First-principles data

r2SCAN+D3 run on rubidium lithium aluminum arsenide Rb2LiAlAs2 in Ibam, orthorhombic, (010) slab finished: semilocal ionisation energy = 1.63 eV, semilocal electron affinity = -0.33 eV
r2SCAN+rVV10 run on indium monobromide in Cmcm, orthorhombic, (010) slab finished: semilocal ionisation energy = 4.30 eV, semilocal electron affinity = 3.30 eV
r2SCAN+rVV10 run on bismuth indium fluoride BiInF8 in P21/c, monoclinic, (100) slab finished: semilocal ionisation energy = 11.00 eV, semilocal electron affinity = 7.59 eV
r2SCAN+U+rVV10 run on iron chromium oxide Fe2Cr4O15 in C2, monoclinic, (201) slab finished: semilocal ionisation energy = 8.69 eV, semilocal electron affinity = 6.76 eV
r2SCAN+rVV10 run on barium strontium magnesium nitride BaSr3Mg8N8 in P2/m, monoclinic, (101) slab (remark: from the mean of two faces 0.3 eV apart) finished: semilocal ionisation energy = 2.88 eV, semilocal electron affinity = 1.09 eV
r2SCAN+rVV10 run on stannic selenate in P-3, trigonal, (0001) slab finished: semilocal ionisation energy = 9.59 eV, semilocal electron affinity = 6.77 eV
r2SCAN+rVV10 run on ZnSbAsO6 in P42nm, (100) surface finished: semilocal ionisation energy = 8.44 eV, semilocal electron affinity = 7.06 eV
r2SCAN+rVV10 run on gold gallium oxide AuGaO2 in R-3m, rhombohedral, (01-12) slab finished: semilocal ionisation energy = 4.99 eV, semilocal electron affinity = 4.69 eV
r2SCAN+rVV10 run on indium gallium telluride InGaTe2 in C2/c, monoclinic, (100) slab finished: semilocal ionisation energy = 4.69 eV, semilocal electron affinity = 4.05 eV
r2SCAN+rVV10 run on UV2O7(SeO3) in P-1, triclinic, (10-1) slab finished: semilocal ionisation energy = 8.20 eV, semilocal electron affinity = 6.05 eV
r2SCAN+rVV10 run on BiHf3Si3BO16 in P-4m2, tetragonal, (100) slab finished: semilocal ionisation energy = 7.91 eV, semilocal electron affinity = 6.85 eV
r2SCAN+rVV10 run on aluminum monophosphide in Pbca, orthorhombic, (100) slab, against: water finished: semilocal ionisation energy = 5.85 eV, semilocal electron affinity = 3.54 eV
r2SCAN+rVV10 run on magnesium cadmium zinc oxide Mg11CdZn12O24 in Pm, monoclinic, (10-1) slab (remark: about 0.6 eV less on a face of like energy) finished: semilocal ionisation energy = 6.68 eV, semilocal electron affinity = 4.30 eV
r2SCAN+U+rVV10 run on MnReAsO7 in P-3, (0001) surface finished: semilocal ionisation energy = 8.18 eV, semilocal electron affinity = 5.89 eV
r2SCAN+rVV10 run on BaHfN2 in P4/nmm, (001) surface finished: semilocal ionisation energy = 2.14 eV, semilocal electron affinity = 0.52 eV
r2SCAN+rVV10 run on scheelite-type sodium rhenate(VII), (101) slab (remark: about 1.1 eV more on a face of like energy) finished: semilocal ionisation energy = 7.31 eV, semilocal electron affinity = 3.34 eV